compound, space group, functional, electronic density of states near the Fermi level (within about 0.2 eV) [states/eV per atom]
NbW2Si6 (niobium tungsten silicide), C222, DFT (LDA), 0.242